{"compound": "LaAu2CuGa2", "space_group": "P-3m1", "method": "GGA-PBEsol", "formation energy from the elements [eV/atom]": -0.5}
{"compound": "Co1 Cu1 Ge2 Y1", "space_group": "No. 119", "method": "MACE-MPA-0 (machine-learned potential)", "formation energy from the elements [eV/atom]": -0.5}
{"compound": "Hg1 Pb3 S7 Zn3", "space_group": "No. 160", "method": "GGA-PBEsol", "formation energy from the elements [eV/atom]": -0.4}
{"compound": "CsCl-type indium(II) selenide", "method": "RPA@r2SCAN", "formation energy from the elements [eV/atom]": -0.3, "experiment": "InSe (rhombohedral, R3m): formation enthalpy -118 kJ/mol (298 K)"}
{"compound": "Cu4 La2 Mg4 Nd1", "space_group": "No. 71", "method": "MACE-MPA-0 (machine-learned potential)", "remark": "doubtful: it relaxed to a cell whose proportions differ from the given one's by over 8%", "formation energy from the elements [eV/atom]": -0.1}
{"compound": "Au1 Pd5 Sn3", "space_group": "No. 193", "method": "r2SCAN+SOC", "formation energy from the elements [eV/atom]": -0.4}
{"compound": "Zr2SC MAX phase", "space_group": "No. 194", "method": "r²SCAN", "formation energy from the elements [eV/atom]": -1.6}
{"compound": "C3 Ge5 Si7 Sn1", "space_group": "No. 160", "method": "HSE06", "formation energy from the elements [eV/atom]": 0.4}